According to PBEsol, an unsupported 0.79-nm-thick nanosheet with (0001) faces, made of cobalt in No. 194 (4 atomic planes, ordered array of 9.6 H adatoms per nm² on the upper surface) (remark: not checked against measurements) has a [E(slab + n H) − E(slab) − (n/2) E(H2)]/n without ZPE of -0.71 eV.

At the r²SCAN level, an unsupported 1.28-nm-thick nanosheet with (100) faces, made of nickel monosilicide in No. 62 (20 atomic layers thick, terminated on each side by Si 0.87 Å above the next Ni plane before relaxation, ordered top-side H adsorption at 5.4×10¹⁴ atoms/cm²) (remark: not checked against measurements) shows a [E(slab + n H) − E(slab) − (n/2) E(H2)]/n without ZPE of -0.56 eV.